With r2SCAN+rVV10, we obtain for the reaction Ru(tmm)(CO)3 → C7H5O3Ru* + H* (by C-H scission; Ru(tmm)(CO)3 = tricarbonyl(trimethylenemethane)ruthenium) at a full inhibitor layer of 3-hexyne (bound by hexyne → C6H9* + ½ H2; 3.0 per nm²), less one molecule per cell, on Pt (111), bare (1.67 nm² supercell) a reacting C-H distance at the transition state of 1.55 Å, a reacting H-Pt distance at the transition state of 1.64 Å and a reacting C-Pt distance at the transition state of 2.02 Å.
With rev-vdW-DF2//r2SCAN+rVV10, we obtain for the reaction ZnEt2 → ZnEt* + Et* (ZnEt2 = diethylzinc) at a full inhibitor layer of butanethiol (bound by BuSH → C4H9S* + ½ H2; 5.9 per nm²), less one molecule per cell, on Mo (110), bare (1.54 nm² supercell) (remark: not checked against measurements; the top may be a constrained point on the way into the layer) a transition-state energy (relative to the separated reactants) of 0.17 eV and a shift of the transition-state energy by the inhibitor (inhibited less uninhibited surface, each at its best site) of 1.84 eV.